Simulation summary

BeHg2ZnSeTe3 (space group Pm, monoclinic)
functional: SCAN+rVV10
direction-averaged hole mass m_h (harmonic mean): 0.146 m₀